Calculated properties

| crystal | system | method | remark | pKa at 25 °C |
|---|---|---|---|---|
| the aqueous equilibrium [Cd(C3H3O4)(H2O)5]⁺ + H2O ⇌ [Cd(C3H2O4)(H2O)6] + H⁺ | ligand, in any protonation state: malonate | PBE0-D3(BJ)/SMD//B3LYP-D4 with 12 explicit outer waters | the same calculation in ωB97M-V/SMD missed its lab check; the method's mean absolute error on like measurements is 2.2 log units | 6.0 |
| the aqueous equilibrium [Zn(C2H6O7P2)(H2O)4] ⇌ [Zn(C2H5O7P2)(H2O)4]⁻ + H⁺ | ligand, in any protonation state: 1-hydroxyethane-1,1-diphosphonate | r2SCAN-D4/SMD//B3LYP-D4 with no outer waters and a literature proton hydration energy | the same calculation in ωB97M-V/SMD missed its lab check; the method's mean absolute error on like measurements is 4.0 log units | 6.0 |
| the aqueous equilibrium [Ru(C3H2O4)2(H2O)2]⁻ ⇌ [Ru(C3H2O4)2(OH)(H2O)]²⁻ + H⁺ | ligand, in any protonation state: malonate | r2SCAN-D4/SMD//B3LYP-D4 with 12 explicit outer waters | the same calculation in ωB97M-V/SMD missed its lab check; the method's mean absolute error on like measurements is 2.6 log units | 6.2 |
| reaction [Hf(C2H5NO2)(OH)2(H2O)3]²⁺ ⇌ [Hf(C2H4NO2)(OH)2(H2O)3]⁺ + H⁺ in aqueous solution | ligand, in any protonation state: glycinate | DLPNO-CCSD(T)/CBS//B3LYP-D4 plus ωB97M-V/SMD solvation with no outer waters and a literature proton hydration energy | the same calculation in ωB97M-V/SMD missed its lab check; the method's mean absolute error on like measurements is 4.4 log units | 1.0 |